{"formula": "low-density amorphous InGaZnO4 (5.53 g/cm³)", "case": "Ga atom (bonded to 4 O; 3.88 Å from the defect) at an O vacancy (charge 0; the missing O was bonded to 1 In and 2 Ga; nearest metals Ga at 1.5 Å, In at 1.7 Å, Ga at 2.5 Å, Zn at 3.3 Å and In at 3.4 Å)", "xc": "r2SCAN meta-GGA", "remark": "such values missed their lab check; a learned potential made the glass", "nuclear quadrupole coupling constant C_Q of ⁷¹Ga [MHz]": 18.4, "quadrupolar asymmetry": 0.68}